{"formula": "PaPtSi", "sg": "I41md", "xc": "r²SCAN", "cell volume per atom [Å³/atom]": 19.8}
{"formula": "Li2NiP", "sg": "P63/mmc", "xc": "r²SCAN", "ρ [g cm⁻³]": 3.38, "cohesive energy (E_coh) [eV atom⁻¹]": 3.45, "DOS at E_F [per eV per atom]": 0.44}
{"formula": "Rb2LiFeF6", "sg": "Fm-3m", "xc": "r2SCAN+U", "largest local moment [Bohr magnetons]": 4.10, "spontaneous magnetization [T]": 0.00, "energetic preference for ferromagnetism over the lowest-lying alternative ordering [meV per magnetic atom]": -1.1}
{"formula": "Cs₂MnPdBr₆", "sg": "Fm-3m", "xc": "r2SCAN+U+rVV10", "net magnetization [μ_B/atom]": 0.30}
{"formula": "scheelite-type RbOsO₄", "xc": "r²SCAN", "ρ [g cm⁻³]": 4.98, "formation energy with respect to competing phases [meV atom⁻¹]": -17, "cohesive energy (E_coh) [eV atom⁻¹]": 4.77}
{"formula": "YOBr", "sg": "P4/nmm", "xc": "DD-r2SCANH with spin-orbit coupling", "calculated VBM–CBM gap [eV]": 6.70}
{"formula": "V₂H", "sg": "I4₁/amd", "xc": "r²SCAN", "formation energy from the elements [eV atom⁻¹]": -0.18}
{"formula": "ordered Ba₂NI₀.₂Br₀.₈", "sg": "R-3m", "xc": "r2SCAN+rVV10", "net magnetization [μ_B/atom]": 0.00}
{"formula": "SrBi₂O₆", "sg": "P6₃/mcm", "xc": "r²SCAN", "ρ [g cm⁻³]": 6.85, "formation energy with respect to competing phases [meV atom⁻¹]": 31, "cohesive energy (E_coh) [eV atom⁻¹]": 4.08}
{"formula": "GdNi₂P₂", "sg": "I4/mmm", "xc": "r²SCAN", "ρ [g cm⁻³]": 7.91, "formation energy with respect to competing phases [meV atom⁻¹]": -19, "cohesive energy (E_coh) [eV atom⁻¹]": 5.09, "DOS at E_F [per eV per atom]": 0.31}
{"formula": "Hf₂CrRe₃", "sg": "P6₃/mmc", "xc": "PBE", "formation energy from the elements [eV atom⁻¹]": -0.34}
{"formula": "TlLaO₂Cl₂", "sg": "P4mm", "xc": "r2SCAN+rVV10", "formation energy from the elements [eV atom⁻¹]": -2.11}
{"formula": "LiIrB", "sg": "Fddd", "case": "no spin", "xc": "r²SCAN", "shear elastic modulus [GPa]": 75, "elastic modulus (E) [GPa]": 196}
{"formula": "SeBrCl₃", "sg": "I-43m", "xc": "r2SCAN+D4", "calculated VBM–CBM gap [eV]": 3.10}
{"formula": "LiMgFeF6", "sg": "Cmm2", "xc": "r2SCAN+U", "cell volume per atom [Å³/atom]": 10.9}
{"formula": "Y₂Fe₆Co₉Ni₂", "sg": "R-3m", "xc": "r²SCAN", "net magnetization [μ_B/atom]": 1.66}